Simulation summary

Within GGA-PBE, C4 Si1 Ta4 Ti1 [P63mc, no. 186] is found to have a net moment of 0.00 μB/atom.
K2HfI6 [I4/m] was studied in r²SCAN+rVV10, where its density equals 4.66 g/cm³, its energy above competing phases equals 15 meV/atom and its cohesive energy equals 3.26 eV/atom.